Computed values

Within DFT (LDA), La₂Lu₂Co₂Sn₅ (Cm) (remark: doubtful: it includes the strain energy of another functional's geometry) is found to have a mixing energy relative to Lu₄Co₂Sn₅ and La₄Co₂Sn₅ in the C2/m structure of 23.78 meV per atom.